Al4TeSeS2, neutral Te vacancy in a sheet, 32-atom cell | HSE06@PBE (remark: doubtful) | electron affinity χ: 3.85 eV
BAs (space group P6_3/mmc) | PET-OMat-S (machine-learned potential) (remark: doubtful: it includes the strain energy of another functional's geometry) | ΔEf: 0.40 eV/atom
ordered CdS0.6Se0.4 (space group R3m) | PBEsol | a-axis length: 4.194 angstrom | unit-cell parameter c: 51.45 angstrom
PdTeSe (space group P2_13) | PET-OMAD-S (machine-learned potential) | E_mix (ref. PdTe2 and PdSe2, both Pa-3): -2.703 meV per atom